Simulation summary

Q: What does DFT-PBEsol give for B substituting for Nb in an off-center position in hexagonal niobium disilicide (P6_222, no. 180) (remark: not checked against measurements)?
A: The relative formation energy of B (most stable site = 0) under extreme Nb-rich conditions, at which a native defect forms at no energy cost is 5.67 eV, the relative formation energy of B (most stable site = 0) under extreme Si-rich conditions, at which a native defect forms at no energy cost is 0.70 eV and the formation energy above that of the most favorable B site, for chemical potentials at the middle of their allowed range is 2.88 eV.

Task: estimate the ωB97X-D3(BJ) result for the transition state of the gas-phase ligand exchange Ru(dmpd)2 + Al(CH3)3 → Ru(dmpd)(CH3) + Al(dmpd)(CH3)2 (singlet path, step 1 of 2; dmpd: 2,4-dimethylpentadienyl).
Answer: d(Ru–C) for the bond broken by the reaction 2.10 Å, Mayer bond order of the Ru–C bond broken in the reaction 2.96, d(Al–C) for the bond broken by the reaction 1.99 Å, Mayer bond order of the Al–C bond broken in the reaction 1.00, separation of the ruthenium and carbon atoms between which the reaction forms a bond 3.31 Å and MBO(Ru–C) for the bond formed during the reaction 0.06

Task: estimate the optB88-vdW//r2SCAN+rVV10 result for the reaction O-[C3H9Si]* + Ru(EtCp)2 → O-Ru(EtCp)* + [C3H9Si]EtCp (Ru(EtCp)2 = bis(ethylcyclopentadienyl)ruthenium) at a full inhibitor layer of (dimethylamino)trimethylsilane (bound by SiMe3(NMe2) + H* → SiC3H9* + C2H7N; 2.0 per nm²), less one molecule per cell, on β-Si3N4(0001) with mixed OH/NH termination (6.0 and 6.0 groups per nm², respectively) (1.50 nm² periodic slab model) (remark: not checked against measurements; from a constrained structure, not a true saddle; the slab has a lower form).
Answer: saddle-point energy relative to the isolated reactants 4.40 eV and barrier height measured from the adsorbed state 5.80 eV

Q: What does scalar-relativistic r2SCAN give for the bromine–palladium neutral-atom pair in isolation (in the lowest electronic state located)?
A: The energy difference ΔE between the second-lowest and lowest electronic configurations found at a separation of 0.35 Å is 0.12 eV, the energy difference ΔE between the second-lowest and lowest electronic configurations found at a separation of 0.45 Å is 0.74 eV, the energy difference ΔE between the second-lowest and lowest electronic configurations found at a separation of 1.1 Å is 0.38 eV, the energy difference ΔE between the second-lowest and lowest electronic configurations found at a separation of 1.2 Å is 0.18 eV, the energy difference ΔE between the second-lowest and lowest electronic configurations found at a separation of 1.3 Å is 0.51 eV and the energy difference ΔE between the second-lowest and lowest electronic configurations found at a separation of 1.4 Å is 0.65 eV.

Task: estimate the r2SCAN+rVV10 + harmonic transition-state theory on rescaled r2SCAN geometries and vibrations result for H interstitial migration in hexagonal dipalladium silicide (P-62m, no. 189) ([001] direction, where diffusion is slowest, tunnelling not included) (remark: not checked against measurements).
Answer: log10 of the diffusion coefficient in m²/s at 100 °C -13.1, log10 of the diffusion coefficient in m²/s at 400 °C -10.3, log10 of the diffusion coefficient in m²/s at 800 °C -9.1, Arrhenius activation energy Ea of diffusion at 400 °C 0.45 eV and log₁₀[D₀/(m² s⁻¹)] at 400 °C -6.9

Q: What does DFT-r2SCAN give for In2O3 (Ia-3) with Ge on 3.12% of the In sites (9.5×10²⁰ cm⁻³) (periodic array of neutral dopants, site beside 6 O, at the undoped r2SCAN lattice, site symmetry -3, no spin-orbit coupling) (remark: not checked against measurements; another form is close in energy, and other methods may prefer it)?
A: The EF − EC is 1.207 eV.

Q: What does BEEF-vdW on rev-vdW-DF2 geometries give for an ordered monolayer of the silanetriol C6H8O3Si (O-H* + R-Si(OH)3 → O-Si(OH)2R* + H2O, R = phenyl) on α-Al2O3(0001) hydroxylated to 15.3 bridge-bonded OH per nm² (remark: not checked against measurements; the silanes aren't cross-linked; a small difference, which magnifies errors)?
A: The ΔE per added molecule (3.41 → 5.11 molecules/nm², ΔE < 0 favorable) is 2.9 eV.

Q: What does DFT-r2SCAN give for cubic copper (Fm-3m, no. 225) (uniaxial tension along [111] superimposed on a constant hydrostatic pressure of 8 GPa, other stress components relaxed, stress and strain relative to the hydrostatic state)?
A: The minimum acoustic wave modulus ρv_min² (7.5% strain in tension) is 12.3 GPa and the minimum acoustic wave modulus ρv_min² (10% strain in tension) is 3.7 GPa.

Q: What does LAK + Boltzmann transport with a constant mean free path give for tetragonal Pd5CdP (P4/mmm, no. 123) (after r2SCAN structural relaxation) (remark: not checked against measurements)?
A: The orbital contribution to the transverse MR ratio (3-axis avg., B·λ = 100 T·nm) is 1.3 %, the orbital contribution to the transverse MR ratio (3-axis avg., B·λ = 1000 T·nm) is 39 %, the longitudinal orbital MR ratio [ρ(B) − ρ(0)]/ρ(0) at Bℓ = 100 T nm, three-axis mean is 0.51 % and the longitudinal orbital MR ratio [ρ(B) − ρ(0)]/ρ(0) at Bℓ = 1000 T nm, three-axis mean is 12 %.

Q: What does scalar-relativistic r2SCAN give for an isolated pair of neutral Mn and Pb atoms (lowest electronic state found)?
A: The energy difference ΔE between the second-lowest and lowest electronic configurations found at a separation of 2 Å is 0.88 eV, the energy difference ΔE between the second-lowest and lowest electronic configurations found at a separation of 2.2 Å is 0.73 eV and the energy difference ΔE between the second-lowest and lowest electronic configurations found at a separation of 2.4 Å is 0.59 eV.

Task: estimate the DFT-PBEsol result for the vacancy-W pair (V_Ru–W_Ru) in hcp elemental ruthenium (P6_3/mmc, no. 194) (in the most stable geometry along its diffusion pathway) (remark: a rival form or path lies close; this method missed its lab check).
Answer: Ω_rel -1.9 Å³

Q: What does r2SCAN+rVV10 give for the ligand transfer F* + AlCl(CH3)2 → Cl* + AlF(CH3)2, which hands Cl to a top In atom (originally bonded to 6 F) on InF3 surface with (01-12) orientation (in-plane supercell area: 1.17 nm2) (remark: not checked against measurements)?
A: The adsorption energy of the unreacted molecule (negative = exothermic) is -2.15 eV and the reaction energy from the separated reactants to the separated products, in the surface's lowest form found is -0.53 eV.